Task: estimate the DFT-r2SCAN result for the (100) Mo7Nb surface (#123) (remark: on the NbMo3 side of (100), next to Mo and Nb).
Answer: energy of H2O's fragments side by side in r2SCAN -2.40 eV

Task: estimate the DFT-r2SCAN result for the (100) surface of Ca2BiRu2O7 (Cmc21) (remark: on the O side of (100), O next to Ru, H to O).
Answer: energy of H2O's fragments side by side in r2SCAN -1.04 eV

Q: What does DFT-r2SCAN give for the (010) VCo2N3 surface (#44) (remark: on (010), O next to Co, H to N)?
A: The energy of H2O's fragments side by side in r2SCAN is -1.20 eV.

Task: estimate the DFT-r2SCAN result for the (0001) Ti3Mg2N2 surface (#164) (remark: on (0001), next to Mg).
Answer: energy of H2O's fragments side by side in r2SCAN -2.09 eV

Q: What does DFT-r2SCAN give for the (010) Au6Hf11N6 surface (#63) (remark: on the Hf side of (010), next to Hf)?
A: The energy of H2O's fragments side by side in r2SCAN is -3.57 eV.

Q: What does DFT-r2SCAN give for the (0001) Hf6C2N5 surface (#166) (remark: on (0001), O next to Hf, H to N)?
A: The energy of H2O's fragments side by side in r2SCAN is -0.87 eV.

Task: estimate the DFT-r2SCAN result for the (100) TaTi3N4 surface (#221) (remark: on the TiTaN2 side of (100), O next to Ta, H to N).
Answer: energy of H2O's fragments side by side in r2SCAN -0.82 eV

Task: estimate the DFT-r2SCAN result for the (010) surface of Ta2SiB3 (Cmcm) (remark: on the second side of (010), next to Si).
Answer: energy of H2O's fragments side by side in r2SCAN -0.46 eV

Q: What does DFT-r2SCAN give for the (001) AgTi2C surface (#59) (remark: on (001), next to Ag and Ti)?
A: The energy of H2O's fragments side by side in r2SCAN is -2.08 eV.

Q: What does DFT-r2SCAN give for the (111) Zn2Ni20MoB6 surface (#216) (remark: on the Ni6Zn side of (111), O next to Ni, H to Mo and Ni)?
A: The energy of H2O's fragments side by side in r2SCAN is -1.42 eV.